crystal & symmetry & case & method & electron affinity χ [eV] \\
\hline
CaHOF & Pmn21 & (100) surface, 7.0 Å film & r2SCAN meta-GGA & 1.30 \\